| compound | case | functional | remark | total electron impact ionisation cross-section at 15 eV [Å²] | total electron impact ionisation cross-section at 20 eV [Å²] | total electron impact ionisation cross-section at 30 eV [Å²] | total electron impact ionisation cross-section at 50 eV [Å²] | total electron impact ionisation cross-section at 70 eV [Å²] | total electron impact ionisation cross-section at 100 eV [Å²] |
|---|---|---|---|---|---|---|---|---|---|
| gaseous Be(OH)2 | name: dihydroxoberyllium | binary-encounter-Bethe (BEB) theory on G0W0 levels//ωB97X-D3(BJ) | not checked against measurements | 0.520 | 1.64 | 3.38 | 5.05 | 5.57 | 5.64 |
| gaseous SiHFCl2 | name: dichlorofluorosilane | binary-encounter-Bethe (BEB) theory on G0W0 levels//ωB97X-D3(BJ) | not checked against measurements | 0.792 | 3.05 | 6.51 | 9.49 | 10.2 | 10.0 |
| gaseous GeOF2 | name: difluorooxogermanium | binary-encounter-Bethe (BEB) theory on G0W0 levels//ωB97X-D3(BJ) | not checked against measurements | 0.335 | 1.36 | 3.39 | 5.48 | 6.28 | 6.56 |
| gaseous SnF4(thf) | name: tetrafluoro(tetrahydrofuran)tin | binary-encounter-Bethe (BEB) theory on G0W0 levels//ωB97X-D3(BJ) | not checked against measurements | 0.564 | 3.92 | 10.1 | 16.3 | 18.4 | 18.9 |